Computed values

crystal & symmetry & method & C$_{44}$ [GPa] & isotropic Poisson ratio (VRH) & estimated Vickers hardness (empirical correlation) [GPa] & isotropic aggregate V$_P$ [km s⁻¹] & S-wave velocity of the polycrystalline material [km s⁻¹] & θ$_D$^el [K] \\
\hline
Al2AsSb & R3m & PET-OMat-S (machine-learned potential) & 29.02 & 0.260 & 4.902 & 5.080 & 2.892 & 319.8 \\